Calculated properties

* F-43m BAs(110) on Cc BiScO3(010): r2SCAN+rVV10 work of separation 1.57 J/m², shortest nearest-neighbor distance across the interface 1.36 angstrom
* Pd on AlP(001): r²SCAN interface energy E_int -1.43 J/m²
* AlSi on top of amorphous HfSiO4: r2SCAN with HSE06 band edges (remark: a learned potential made the glass; doubtful) ΦBp 4.87 eV
* R-3m RbNdS2(10-14) on P-1 In4Sn3O12(001): r2SCAN+rVV10 work of separation 1.50 J/m², shortest nearest-neighbor distance across the interface 2.33 angstrom, interfacial dipole -1.48 eV
* D03 Fe3Al(311) surface: r²SCAN surface formation energy 2.21 J/m²
* hexagonal ScB2(11-20) on top of tetragonal Ag2BaGeS4(100): r2SCAN+rVV10 (remark: this method failed a lab check: work of separation) work of separation 1.68 J/m²
* tetragonal Ba2ZnN2(110) on top of tetragonal CdSnAs2(101): r2SCAN+rVV10 work of separation 1.19 J/m², shortest nearest-neighbor distance across the interface 1.95 angstrom, interfacial dipole -2.34 eV
* P3112 V6C5(10-12) on F-43m BeS(110): r2SCAN+rVV10 shortest nearest-neighbor distance across the interface 1.83 angstrom, interfacial dipole -1.02 eV
* vertical CdI2/BiTeCl heterostructure of monolayers: r2SCAN+rVV10 binding energy per unit area 8.82 meV/Å², van der Waals gap 3.50 angstrom, interfacial dipole -0.0168 eV
* tetragonal Ba2SnO4(001) on top of SiC(110) (F-43m): r2SCAN+rVV10 work of separation 1.15 J/m², shortest nearest-neighbor distance across the interface 1.64 angstrom, interfacial dipole -4.02 eV
* tetragonal PdS(110) on top of cubic K2Pt(110), coincidence cell 2: r2SCAN+rVV10 work of separation 1.21 J/m², shortest nearest-neighbor distance across the interface 2.18 angstrom, interfacial dipole 3.36 eV
* MgBe2Te3 in Cmc21, #36: r²SCAN calculated VBM–CBM gap 2.86 eV
* hexagonal Nb4AlC3(0001) on top of orthorhombic RuGa2(001): r2SCAN+rVV10 shortest nearest-neighbor distance across the interface 2.59 angstrom, interfacial dipole 0.142 eV
* anti-Ruddlesden-Popper Ca4P2O(110) deposited on orthorhombic YCuS2(100): r2SCAN+rVV10 with HSE06 band edges valence-band edge of the film above that of the substrate 1.63 eV, conduction-band edge of the film above that of the substrate 1.02 eV
* Fe2MnGe in Fm-3m, (111) surface: r²SCAN surface formation energy 1.71 J/m²
* fcc Au(111) on top of tetragonal CuInS2(101): r2SCAN+rVV10 with HSE06 band edges (remark: this method failed a lab check: a barrier's change between two metals on one substrate) ΦBn 0.544 eV, ΦBp 0.644 eV; vs experimental value: Au on CuInS2: Schottky barrier for electrons = 0.83 eV (effective barrier height, C/V)